vdW-DF-cx run on Sb4AsTe4Br (Cm), sheet, 1 layer finished: theoretical minimum direct band gap = 0.878 eV
PBE0@PBE run on (100) ordered In0.4Al0.6As surface (Imm2, No. 44), slab thickness = 8.3 Å finished: theoretical minimum direct band gap = 2.390 eV